DFT results

Q: What does r²SCAN+rVV10 give for hexagonal Ta3Te4 (P63/m)?
A: The bulk modulus is 70 GPa.

Q: What does r²SCAN give for monoclinic Ga5Sc3O12 (Pm)?
A: The bulk modulus is 164 GPa.

Q: What does r²SCAN give for tetragonal Au4Mg2Sr (I4/mmm)?
A: The bulk modulus is 79 GPa.

Task: estimate the r²SCAN result for orthorhombic In2Ba3Te2S4 (Imm2).
Answer: bulk modulus 32 GPa

Q: What does r²SCAN give for rhombohedral Pt3Li2Ge (R-3m)?
A: The bulk modulus is 135 GPa.

Task: estimate the r²SCAN result for Th6Mn23-type Fe23Lu6.
Answer: bulk modulus 130 GPa

Q: What does r²SCAN give for Th6PdC4 (Cmcm)?
A: The bulk modulus is 106 GPa.

Q: What does r²SCAN+rVV10 give for orthorhombic Zr3O3N2 (Cmcm)?
A: The bulk modulus is 187 GPa.

Task: estimate the r²SCAN result for hexagonal LuCsS2 (P63/mmc).
Answer: bulk modulus 47 GPa

Q: What does r²SCAN+rVV10 give for Al2CTe (I-42d)?
A: The bulk modulus is 98 GPa.

Task: estimate the r²SCAN result for orthorhombic InAg2K2 (Immm).
Answer: bulk modulus 23 GPa

Task: estimate the r²SCAN+rVV10 result for Ruddlesden–Popper Ti2Sr3O7 (I4/mmm).
Answer: bulk modulus 159 GPa

Q: What does r²SCAN give for hexagonal Ga2Cu3Sc (P63/mmc)?
A: The bulk modulus is 118 GPa.

Q: What does r²SCAN+rVV10 give for galenobismutite (Bi2PbS4)?
A: The bulk modulus is 34 GPa.
As measured, it has a bulk modulus of 51 GPa (galenobismutite, single crystal, third-order Birch-Murnaghan fit to 20.9 GPa, X-ray diffraction under pressure).

Q: What does r²SCAN+rVV10 give for orthorhombic Pt3Hf2 (Cmcm)?
A: The bulk modulus is 202 GPa.

Q: What does PBEsol give for monoclinic Hg2Sr5 (C2/c)?
A: The bulk modulus is 19 GPa.

Q: What does r²SCAN give for hexagonal CrNbSi (P-62m)?
A: The bulk modulus is 173 GPa.

Task: estimate the r²SCAN result for tetragonal CoLaSi3 (I4mm).
Answer: bulk modulus 120 GPa

Task: estimate the r²SCAN+rVV10 result for tetragonal GaHg2CuSe4 (I-4).
Answer: bulk modulus 62 GPa

Q: What does r²SCAN give for tetragonal ZrHf4C4 (I4/m)?
A: The bulk modulus is 201 GPa.

Q: What does r²SCAN give for tetragonal Ta7RaO9 (P4/mmm)?
A: The bulk modulus is 233 GPa.

Task: estimate the r²SCAN result for tetragonal GaRhZr4 (I422).
Answer: bulk modulus 126 GPa

Task: estimate the r²SCAN+U result for tetragonal Cu3YBa2O6.
Answer: bulk modulus 107 GPa
When Cu3YBa2O6 (P4/mmm) is measured, the bulk modulus is 125 GPa (tetragonal, high-pressure X-ray diffraction).

Q: What does r²SCAN+rVV10 give for tetragonal Zn2SiSe4 (I-42m)?
A: The bulk modulus is 46 GPa.